Calculated properties

bare W(110), one impact of a neutral 25 eV H atom, incident along the normal, aimed at a point 0.1 Å from the highest W atom, on a line that passes 0.10 Å from W at the top and 1.48 Å from W 2.1 Å below the top, slab at 0 K by r2SCAN molecular dynamics (remark: not checked against measurements; one trajectory, not a mean; leaves out the loss to the electrons, which may be larger) -> kinetic energy of the reflected hydrogen atom 24.55 eV, E<sub>f</sub>/E<sub>i</sub> of the scattered H 98.2 %, final polar angle of the scattered H atom relative to the surface normal 18 deg, angle between the incident and final velocities of the scattered H 162 deg